First-principles data

r²SCAN predicts that P_Se (site 1 of 6) in TaWSSe3 [Cm, monoclinic] (1-in-12 replacement) (remark: doubtful: it includes the strain energy of another functional's geometry) has a substitution energy of 1.50 eV.
LDA gives Zr_Al in A15 Mo3Al (1-in-8 replacement) (remark: doubtful: it includes the strain energy of another functional's geometry) a substitution energy of 1.93 eV.
HSE gives Ta substituting for Y in Y2RuNi [P4/mmm] (1 in 16) a substitution energy of 0.45 eV.
GGA-PBEsol predicts that Sb_Ti (site 2 of 2) in BaTiO3 [C222_1, orthorhombic] (1-in-6 replacement) has a substitution energy of 6.02 eV.
MACE-MPA-0+D3(BJ) (machine-learned potential) predicts that Zn_Cd (next to 1 Se and 3 Te) in ordered CdSe0.5Te0.5 [P3m1, trigonal] (1-in-16 replacement) has a substitution energy of -0.13 eV.
OFR2 predicts that Pt substituting for Ti in TiAu2 [I4/mmm] (1 in 9) (remark: doubtful: it includes the strain energy of another functional's geometry) has a substitution energy of 1.98 eV.
HSE gives Nb_Zr (15-fold site) in Zr3IrN [Cmcm, orthorhombic] (1-in-18 replacement) a substitution energy of 0.89 eV.
PET-OMat-S (machine-learned potential) predicts that Pt substituting for Cu in Cu2O [Pn-3m] (1 in 16) has a substitution energy of 0.72 eV.
r2SCAN+SOC gives Sn_Ta (site 2 of 2) in Ta3Ti2VC6 [P-1, triclinic] (1-in-6 replacement) (remark: doubtful: it includes the strain energy of another functional's geometry) a substitution energy of 6.35 eV.
rVV10 predicts that As_Se (site 9 of 10) in TaTi2Sn2Se10 [P3m1, trigonal] (1-in-30 replacement) has a substitution energy of 1.21 eV.
GAM predicts that Ca substituting for La in LaYPt2 [Amm2] (1 in 6) has a substitution energy of 0.50 eV.
AM05 predicts that O_N (next to 2 Mg, 3 Nb and 1 Sc) in MgScNb2N4 [P2/m, monoclinic] (1-in-16 replacement) (remark: doubtful: it includes the strain energy of another functional's geometry) has a substitution energy of -2.13 eV.
r²SCAN gives Pd substituting for Cu in chalcopyrite CuAlSe2 [I-42d] (1 in 16) a substitution energy of 0.96 eV.
MACE-MPA-0+D3(BJ) (machine-learned potential) predicts that Hg_Ag (site 1 of 3) in CsAg3F6 [P1, triclinic] (1-in-9 replacement) has a substitution energy of -0.77 eV.
GGA-PBEsol predicts that Sn substituting for In in Sc3AuIn2 [P4/mmm] (1 in 8) has a substitution energy of -0.32 eV.
SevenNet-0 (machine-learned potential) predicts that N_O (site 2 of 3) in Sn5O6 [P2_1/c, monoclinic] (1-in-24 replacement) (remark: doubtful: it includes the strain energy of another functional's geometry) has a substitution energy of 3.70 eV.
r2SCAN+D3(BJ)-ATM gives Y_Sc in Mg2ScBiO6 [R3, rhombohedral] (1-in-7 replacement) (remark: doubtful: the cell isn't fully relaxed) a substitution energy of 0.16 eV.
MACE-MPA-0 (machine-learned potential) predicts that P_S (3-fold site) in Tl2Cu2ZrS4 [P-1, triclinic] (1-in-12 replacement) has a substitution energy of 1.45 eV.
PET-OMat-S (machine-learned potential) gives Fe_Pt in Pt2B [P6_3/mmc, hexagonal] (1-in-16 replacement) a substitution energy of 0.38 eV.
r²SCAN predicts that Li_Pd (10-fold site) in Ca2Pd6Sb [C2/m, monoclinic] (1-in-24 replacement) has a substitution energy of 0.00 eV.
OFR2 gives Cu_Zn in orthorhombic ZnSiN2 (1-in-8 replacement) (remark: doubtful: it includes the strain energy of another functional's geometry) a substitution energy of 2.18 eV.
N12 gives Co substituting for Ni (site 1 of 2) in RhNi3Al4 [P4/mmm] (1 in 12) a substitution energy of 0.08 eV.
vdW-DF3-opt2 gives Nb_Mo (site 6 of 7) in Ti3Mo13 [Amm2, orthorhombic] (1-in-26 replacement) (remark: doubtful: it includes the strain energy of another functional's geometry) a substitution energy of 0.02 eV.
GGA-PBEsol predicts that Cu_Pd (next to 4 Ca and 8 Pd) in CaTaPd6 [P4/mmm, tetragonal] (1-in-24 replacement) (remark: doubtful) has a substitution energy of 0.65 eV.
HSE predicts that Bi_Ga in wolframite-type GaTaO4 [P2/c, monoclinic] (1-in-4 replacement) has a substitution energy of 3.23 eV.
revTPSS predicts that Sn substituting for Si (3-fold site) in Yb3Si5 [P31m] (1 in 15) (remark: doubtful: it includes the strain energy of another functional's geometry) has a substitution energy of 0.12 eV.
MACE-MPA-0 (machine-learned potential) gives C substituting for N in Zr3InN [Cmcm] (1 in 6) a substitution energy of 1.64 eV.
r2SCAN+SOC predicts that P substituting for C (next to 3 Mo and 3 Zr) in Zr2TiMoC4 [R3m] (1 in 16) (remark: doubtful: the cell, or its vacuum, may be too small for this result) has a substitution energy of -0.41 eV.
HSE gives P_N (site 4 of 5) in ordered Sc0.6Ga0.2Al0.2N [R3m, rhombohedral] (1-in-20 replacement) (remark: doubtful: it includes the strain energy of another functional's geometry) a substitution energy of 3.70 eV.
BLYP predicts that Sn_Fe (next to 4 Fe and 4 Ge) in Fe3Ge [Fm-3m, cubic] (1-in-24 replacement) (remark: doubtful: it includes the strain energy of another functional's geometry) has a substitution energy of 2.78 eV.
r2SCAN+rVV10 predicts that Pb substituting for Ag in La4Pt3Ag [Pmm2] (1 in 4) (remark: doubtful: it includes the strain energy of another functional's geometry) has a substitution energy of -0.62 eV.
r²SCAN predicts that Cr_Mo in BaMoF6 [R-3, rhombohedral] (1-in-4 replacement) (remark: doubtful: the run may have ended in a false, metastable or unconverged electronic or spin state) has a substitution energy of -1.41 eV.